Crystal, Case, Functional, Remark, Fermi level position above the InP VBM where the stable charge state changes between +1 and -1 [eV]
P vacancy near the HfO2/In-terminated InP(001) interface, "4.9 Å into the InP from interface 2, the lower cation-terminated (001) face of InP against HfO2, at a site bonded to 4 In", r2SCAN meta-GGA, one site in one model; the same calculation in HSE06 missed its lab check, 0.58